Calculated properties

stannite Cu2HgGeS4 (space group I-42m), (100) surface, 10.9 Å film; HSE12 (remark: doubtful: it includes the strain energy of another functional's geometry); surface energy σ: 1.0 J/m2
Ag$_7$Cu$_3$(110) slab (space group P4mm), slab thickness = 6.0 Å; r2SCAN+SOC (remark: doubtful: it includes the strain energy of another functional's geometry); surface energy σ: 1.1 J/m2
UIr$_2$Ge$_2$(100) slab (space group P4/nmm), slab thickness = 8.3 Å; PBEsol (remark: not the ground state); surface energy σ: 1.5 J/m2
K2W2O7 (space group P21/c), (010) surface, 6.9 Å film; HSE06; surface energy σ: 0.2 J/m2
Mg2ZnO3 (space group Cmc21), (100) surface, 14.7 Å film; SCAN (remark: doubtful: it includes the strain energy of another functional's geometry); surface energy σ: 1.6 J/m2
VPt3 (space group Pm-3m), (311) surface, 4.7 Å film; HSE06 (remark: doubtful: it includes the strain energy of another functional's geometry); surface energy σ: 2.2 J/m2
MgLaSc2Pd4(11-20) (space group R-3m), 11.4 Å slab; r2SCAN+D3(BJ)-ATM (remark: doubtful: it includes the strain energy of another functional's geometry); surface energy σ: 1.4 J/m2
Hf$_2$ZrN$_2$(11$\bar{2}$0) slab (space group R3m), slab thickness = 9.6 Å; PBEsol; surface energy σ: 2.5 J/m2
RbLi2F3 (space group I4/mmm), (100) surface, 5.8 Å film; PET-MAD-S 1.6 (machine-learned potential); surface energy σ: 0.5 J/m2
NbW$_4$Mo(010) slab (space group Amm2), slab thickness = 9.5 Å; PBEsol; surface energy σ: 4.0 J/m2
MoCoGa(110) slab (space group F$\bar{4}$3m), slab thickness = 5.9 Å; mBEEF (remark: doubtful: it includes the strain energy of another functional's geometry); surface energy σ: 2.6 J/m2
Sb$_6$S$_2$Te$_7$(110) slab (space group C2/m), slab thickness = 8.2 Å; PET-MAD-S 1.6+D3(BJ) (machine-learned potential); surface energy σ: 0.4 J/m2
SrBi2O6 (space group P63/mcm), (10-11) surface, 8.8 Å film; PBEsol; surface energy σ: 1.0 J/m2
ordered SnSe$_{0.25}$Te$_{0.75}$(010) slab (space group P2/c), slab thickness = 8.8 Å; PBEsol; surface energy σ: 0.3 J/m2
Pt4Ag (space group C2/m), (110) surface, 7.8 Å film; vdW-DF-cx (remark: doubtful: it includes the strain energy of another functional's geometry); surface energy σ: 2.4 J/m2
Cu3GeO4 (space group Pmn21), (110) surface, 8.3 Å film; PBEsol (remark: doubtful); surface energy σ: 0.6 J/m2